DFT results

HfNb2Se6 (P-31m); r2SCAN+D3(BJ); volume: 22.8 Å³/atom
Hf$_{2}$TaCN$_{2}$ (I4mm); vdW-DF3-opt1; volume: 11.4 Å³/atom
MgHg$_{6}$Te$_{7}$ (R3m), -0.8% uniaxial deformation along [0001]; PET-MAD-S 1.6+D3(BJ) (machine-learned potential); volume: 34.5 Å³/atom
ordered GaTe$_{0.5}$S$_{0.5}$ (P6$_{3}$mc), 1 GPa; HSE06+D3; volume: 25.5 Å³/atom